Calculated properties

Q: What does CCSD(T)//ωB97X-D3(BJ) give for the gas-phase dissociative electron attachment e⁻ + Ni(CO)(N2) → Ni(N2)⁻ (as loosely held pieces) + CO (remark: not checked against measurements; some of this molecule's thresholds have a large triples correction)?
A: The thermochemical threshold energy at 0 K is 1.97 eV.